At the r²SCAN + T-matrix and Boltzmann transport level, Cu at an interstitial site in zinc-blende BP (F$\bar{4}$3m) (q = +1, n$_{def}$ = 1 × 10²⁰ cm⁻³, no scattering by free carriers) (remark: this method missed its lab check on dopants that give free carriers) shows a ⟨τ$_{ph}$-def⁻¹⟩ at 1.5 THz of 0.26 ns⁻¹, a ⟨τ$_{ph}$-def⁻¹⟩ at 2 THz of 1.2 ns⁻¹, a ⟨τ$_{ph}$-def⁻¹⟩ at 3 THz of 27 ns⁻¹, a ⟨τ$_{ph}$-def⁻¹⟩ at 4 THz of 520 ns⁻¹, a ⟨τ$_{ph}$-def⁻¹⟩ at 6 THz of 35 ns⁻¹ and a ⟨τ$_{ph}$-def⁻¹⟩ at 8 THz of 48 ns⁻¹.

At the transition-state theory on optB88-vdW//r²SCAN+rVV10 level, bis(ethylcyclopentadienyl)ruthenium adsorbed on a full inhibitor layer of iodoethane (bound by EtI → C2H5* + I*; 2.7 per nm²) on clean copper (111) surface (supercell area of 1.48 nm²) (remark: not checked against measurements; with estimated vibrations) shows an Arrhenius activation energy of molecular desorption at 250 °C of 0.77 eV, a log10 of the molecular desorption rate constant in s⁻¹ at 150 °C of 9.1, a log10 of the molecular desorption rate constant in s⁻¹ at 250 °C of 10.9 and a log10 of the molecular desorption rate constant in s⁻¹ at 350 °C of 12.0.

According to r²SCAN, an O atom (bonded to 1 Ga and 2 Zn at 1.79 to 1.97 Å) in amorphous Ga-Zn-O with Ga:Zn = 1:5 (defect-free, melt-quenched sample 2) (remark: such values missed their lab check; a learned potential made the glass) has a ¹⁷O quadrupole coupling constant (C_Q) of 4.05 MHz and an EFG tensor asymmetry of 0.65.

At the ωB97M-V//ωB97X-D3(BJ) level, gaseous Mn(MeCp)(CO)3 (name: tricarbonyl(methylcyclopentadienyl)manganese) (remark: not checked against measurements; the double hybrid and the other functionals disagree; a structure keeps a stray imaginary mode; the ion is at best metastable) shows a negative-ion vertical detachment energy of 0.97 eV.

At the harmonic transition-state theory on optB88-vdW//rev-vdW-DF2 level, the reaction AlH3(N(CH3)3)* → AlH2(N(CH3)3)* + H* on Al-terminated RuAl(100) precovered with 2.5 acac per nm² (1.61 nm² cell, acac: acetylacetonate) (remark: the same calculation in rev-vdW-DF2 missed its lab check on clean surfaces' barriers; may be too fast, as any rise to the separated fragments isn't counted) shows a lg(k$_{fwd}$/s⁻¹) at 200 °C of 2.7, a lg(k$_{fwd}$/s⁻¹) at 300 °C of 4.5, a lg(k$_{fwd}$/s⁻¹) at 400 °C of 5.9 and a log10 of the reactive sticking coefficient at 300 °C, neglecting site blocking by the layer of 0.0.

At the PBEsol level, randomly placed Co atoms on Si sites in CoSi (P213) (12.0 per 100 lattice sites, or 24% of the Si sites, begun with parallel moments) shows a density ρ of 7.42 g/cc and a volume dilatation referred to a perfect lattice of as many sites (uncertain by no less than 0.5 percentage points) of 0.2 %.

At the r²SCAN+rVV10 level, tetragonal (P42/nmc) ZrO$_{2}$:Ba with Ba at a cation-site fraction of 3.12% and compensating V_O at an O-site fraction of 1.56% (Zr$_{31}$BaO$_{63}$ SQS supercell, one configuration, matched to the polar phase's (111) plane at 0% biaxial strain, own lowest-energy orientation) shows an average transverse effective charge Z*$_{T}$ of Ba of 2.83 e, an average transverse effective charge Z*$_{T}$ of Zr of 5.42 e and an average transverse effective charge Z*$_{T}$ of O of -2.71 e.

At the scalar-relativistic LDA level, a pair of neutral Mg and Y atoms in vacuum (for the lowest-energy unrestricted determinant found) (remark: unlike r2SCAN's) shows a N↑ − N↓ at 2.8 Å separation of 1.

According to PW6B95-D3(BJ)//ωB97X-D3(BJ), the reactant complex of the gas-phase oxygen transfer Ru(tmm)(CO)2 + N2O → RuO(tmm)(CO)2 + N2 (singlet; tmm: trimethylenemethane) (remark: not checked against measurements) has an enthalpy relative to the separated reactants at 298 K of -68.0 kJ mol⁻¹.

At the PBE0-D3(BJ)//ωB97X-D3(BJ) level, the gas-phase electron–CFI$_{3}$ collision process yielding the CFI$_{2}$⁺ fragment ion, a neutral I atom and 2 free electrons shows a thermodynamic energy threshold E$_{thr}$ at 0 K of 9.44 eV.

According to HSE06-D3//r²SCAN+rVV10, TaCl5 adsorbed on hydroxylated anatase TiO2(001), with 4.7 terminal OH per nm² (coverage 0.78 per nm², intact) (remark: not checked against measurements; the real surface's reconstruction is left out) has an electronic adsorption energy ΔE$_{ads}$, exothermic negative of -1.76 eV.

At the HSE06-D3(BJ)//r²SCAN+rVV10 level, the reaction Al (adatom) + Ge (top layer) → Al (top layer) + Ge (adatom) (an adatom's exchange into the top layer) on clean Ge(001)-2×1 (2.56 nm² cell) (remark: not checked against measurements) shows a Δ$_{r}$E of 0.03 eV and an energy of reaction to the product, lowest-energy site found of -0.09 eV.

According to r²SCAN+rVV10 on rescaled rev-vdW-DF2 geometries, H absorbed interstitially just under the (10$\bar{1}$0) surface of Ru (energetically most favourable site up to 2.15 Å into the slab, at 1.4 H atoms per square nanometre) (remark: the same calculation in rev-vdW-DF2 missed its lab check on pure metals) has an E$_{abs}$ = E(host + H) − E(host) − ½ E(H$_{2}$, gas) of 0.44 eV and a relative energy (on-surface hydrogen taken as zero) of 1.09 eV.

According to HSE06, interstitial Ge (Ge$_{\mathrm{i}}$) diffusion in cubic diamond (C) (path: the lowest for long-range travel, charge +2) (remark: a rival form or path lies close; the same calculation in r2SCAN missed its lab check) has a ΔP$_{min}$, lowest principal value of the transition-state elastic dipole tensor less the orientational average of the ground-state one (P > 0 for expansion) of -37.1 eV, an intermediate principal value of the saddle-point elastic dipole tensor relative to the orientation-averaged ground state (positive = expansive) of -2.9 eV and a max. principal value of the migration dipole tensor, transition state minus orientational average of the ground state (> 0 for expansion) of 34.3 eV.

According to HSE06 on r²SCAN+rVV10 geometries, polar orthorhombic HfO$_{2}$ (space group Pca2_1) with 6.25% of the cations replaced by Y and 6.25% by Nb (zero stress, single Hf$_{28}$Y$_{2}$Nb$_{2}$O$_{64}$ SQS cell, homogeneous polarization switching with polar and spacer layers interchanged) (remark: not checked against measurements; may be too low, as this method's own top may lie elsewhere; another path to the same state is lower) has a ferroelectric switching barrier of 35.7 meV per formula unit.

At the transition-state theory on HSE06-D3(BJ)//r²SCAN+rVV10 level, the reaction AcOH → OAc* + H* (by O-H scission; AcOH = acetic acid) on amorphous WO$_{3}$, OH coverage 4.1 nm⁻² (native WOx model) (surface cell area 1.46 nm², p = 10 Pa) (remark: r2SCAN+rVV10 missed its lab check on sticking probabilities; a higher saddle may lie on the way; an unconfirmed saddle; one patch of a glass that a learned potential made; the product can fall back, so it assumes a further step that takes 1 s; with estimated vibrations) shows a lg(r$_{net}$ / s⁻¹) per site, competing pathways excluded, T = 150 °C of -5.9, a lg(r$_{net}$ / s⁻¹) per site, competing pathways excluded, T = 250 °C of -7.2, a lg(r$_{net}$ / s⁻¹) per site, competing pathways excluded, T = 350 °C of -8.1 and a lg(r$_{net}$ / s⁻¹) per site, competing pathways excluded, T = 450 °C of -8.7.

At the r²SCAN+rVV10 level, cadmium-doped Hf$_{0.5}$Zr$_{0.5}$O$_{2}$ in the polar Pca2_1 phase, Cd on 9.38% of cation sites with compensating V_O on 4.69% of O sites (stress-free, Zr$_{15}$Hf$_{14}$Cd$_{3}$O$_{61}$ SQS supercell, one configuration) (remark: the polar phase is strongly distorted; a more distorted form of the stress-free polar phase is lower) shows an effective coordination number around O of 3.3 and an average bond length l$_{av}$ of O of 2.137 angstrom.

According to HSE06 on r²SCAN geometries, a Zn atom (neighbours O at 2.02, 2.06, 2.09, 2.17 and 2.19 Å; H at 1.92 Å; nearest metal Ga at 2.84 Å; 1.92 Å from the defect) at interstitial H (charge 0; as H on metal; nearest metals Zn at 1.9 Å, In at 2.0 Å, Ga at 2.6 Å, In at 2.9 Å and Zn at 3.0 Å) in amorphous In-Ga-Zn oxide (In:Ga:Zn = 3:1:2) (remark: a learned potential made the glass; the structure isn't a minimum in HSE06; this form is never the stable one in HSE06) has a l = 0 component of the spin population in the atom's PAW augmentation sphere of -0.009 electrons, a p-projected spin density integrated over the atomic PAW sphere of -0.005 electrons and a d-orbital spin population in the atom's PAW sphere of 0.047 electrons.

At the r²SCAN level, the O PKA in SiO$_{2}$ (low-quartz structure, supercell of 180 atoms at 0 K, struck atom bound to 2 Si and launched with 22.6 eV along [-0.02 0.02 0.01 -1], 43° from the vector to a bonded atom, Si at forward distance 1.2 Å and lateral offset 1.1 Å, one simulation) (remark: not checked against measurements) shows a stored energy of the relaxed damage of 9.24 eV.

According to HSE06, amorphous indium zinc oxide (5:1 In:Zn) with one O replaced by N (E$_{F}$ − E$_{CBM}$ = 0, vs. ½N$_{2}$ and ½O$_{2}$) (remark: a learned potential made the glass; not checked against measurements, and a related check on crystals missed; a single hole may be bound too weakly) has a site-to-site variation (standard deviation) of ΔH$_{f}$ for the defect with charge 0 of 0.24 eV.

At the r²SCAN level, Al substituting for Ru at the coincidence interface of RuAl(110) with Si-terminated 3C-SiC(111) (substituting for Ru 3.2 Å from the interface plane, one antisite atom per 1.64 nm², matched at 13:20 surface cells, rotated by 16.1°, SiC strained by 0.8% and -1.3%) (remark: not checked against measurements; an idealized interface, with no sites tried inside the SiC; the host has moments that may be an artifact) shows a segregation energy relative to a substitutional site in bulk RuAl (negative = favorable segregation) of -0.21 eV.

According to LDA, planar-constrained hexagonal h-ZnO with 50% of the cations replaced by Mg (epitaxial constraint: wurtzite-phase (0001), biaxial strain -3%, single quasirandom configuration, Zn$_{24}$Mg$_{24}$O$_{48}$) (remark: not checked against measurements) has a relative energy with respect to the wurtzite film of 368.8 meV per formula unit.

At the r²SCAN+rVV10 level, antipolar o-Hf$_{0.5}$Zr$_{0.5}$O$_{2}$ (Pbca) with 18.8% Ga cation substitution compensated by 4.69% vacancies on the O sublattice (stress-free, Hf$_{13}$Zr$_{13}$Ga$_{6}$O$_{61}$ SQS supercell, one configuration) shows a volume per cation site of 32.61 Å³.

At the r²SCAN+rVV10 level, the band of the antisymmetric C-H stretch of CH3 bonded to Si (6 modes per cell) at the reacting site after the step O-H* + SiMe3(NMe2) → O-SiMe3* + HNMe2 on hydroxylated bixbyite In2O3(111), with 3.4 bridging OH per nm² (1.8 nm² cell) (remark: such values missed their lab check in r2SCAN+rVV10; noisy force constants; the product may have lower forms) shows a harmonic frequency ω of the band's lowest-frequency mode of 3048 cm^-1, a harmonic wavenumber of the highest mode in the band of 3096 cm^-1, a vibrational wavenumber (harmonic, probing field normal to the surface) of 3083 cm^-1 and a harmonic vibrational frequency (E ∥ surface) of 3073 cm^-1.

According to HSE06 ΔSCF on r²SCAN+rVV10 geometries, an N atom (in BCl2H5HfN3; bonded to 2 H, B and Hf) of the adsorbed product of the step Hf-N-H* + BCl3 → Hf-N-BCl2* + HCl (earlier: HfCl4 binds at N-H and loses Cl as HCl, then NH3 replaces the grafted group's Cl with NH2, releasing HCl (three times)) on β-Si3N4(0001) with 6.0 NH2 and 6.0 NH per nm² (coverage 0.67 per nm²) (remark: not checked against measurements; the product may have lower forms) has a XPS chemical shift of N 1s vs. N bonded to 3 H in NH$_{3}$(g) of -3.04 eV.

According to optB88-vdW//r²SCAN+rVV10, the reaction MoCl5 → MoCl4* + Cl* at a full inhibitor layer of 1-hexene (bound by BuCHCH2 → C6H11* + ½ H2; 3.4 per nm²), less one molecule per cell, on clean tungsten (110) surface (supercell area of 1.48 nm²) (remark: not checked against measurements; an unconfirmed saddle; the inhibitors move aside, over an unknown barrier) has a transition-state energy referenced to the reactants at infinite separation of -2.44 eV, a reaction barrier from the adsorbed state of -0.01 eV and a transition-state destabilization by the inhibitor (positive if raised), inhibited minus uninhibited surface at their respective best sites of 3.55 eV.

At the ωB97M-V//ωB97X-D3(BJ) level, the fragmentation pathway [CF$_{3}$Cl]⁺ → CF$_{2}$Cl + [F]⁺ (gas phase) (remark: not checked against measurements) shows a dissociation energy D_0 of 10.46 eV.

According to PBE0-D3(BJ)/SMD//B3LYP-D4 with 12 explicit outer waters, the aqueous half-reaction [Cu(H2O)6]³⁺ + e⁻ ⇌ [Cu(H2O)6]²⁺ (remark: the method's mean absolute error on like measurements is 0.19 V; a species often fell apart among outer waters) has a standard potential E° vs. SHE of 2.57 V.

According to ωB97M(2)//PBE0-D3(BJ), the gas-phase reaction InF2(OH) → InF(OH) + F (remark: not checked against measurements) has an enthalpy of bond dissociation at 298 K of 435.1 kJ mol⁻¹.

According to HSE06, Mn incorporated on the Ga sublattice in monoclinic Ga$_{2}$O$_{3}$ (most stable geometry for each charge state) (remark: the supercell may bias an open shell's anisotropy; not checked against measurements) has a change in formation energy per unit tensile biaxial strain in the (001) plane for charge state -1 with the Fermi level at the valence band maximum of -125 meV/% and a ∂E$_{form}$/∂ε for [100] uniaxial loading with free lateral relaxation, tensile strain positive, charge -1, Fermi energy at the VBM of -29 meV/%.

According to r²SCAN-D4//ωB97X-D3(BJ), the gas-phase dissociative ionization e⁻ + SnMe2(NMe2) → SnMe2⁺ + NMe2 + 2 e⁻ (remark: not checked against measurements) has a thermodynamic energy threshold E$_{thr}$ at 0 K of 9.13 eV.

According to harmonic transition-state theory on optB88-vdW//rev-vdW-DF2, the reaction CoCp(CO)2* → Co(cyclo[CCHCHCHCH])(CO)2* + H* on Si-terminated CoSi2(111) precovered with 1.3 Co(Cp) per nm² (A = 1.49 nm²) (remark: the same calculation in rev-vdW-DF2 missed its lab check on clean surfaces' barriers; an adsorbed state may be short-lived) has a lg(k$_{fwd}$/s⁻¹) at 200 °C of 4.8, a lg(k$_{fwd}$/s⁻¹) at 300 °C of 6.2 and a lg(k$_{fwd}$/s⁻¹) at 400 °C of 7.2.